Task: estimate the r2SCAN result for Ta5Nb2Pt [C2/m].
Answer: ⟨V_Bader⟩(Ta) 17.3 Å^3, ⟨V_Bader⟩(Nb) 16.1 Å^3 and ⟨V_Bader⟩(Pt) 21.8 Å^3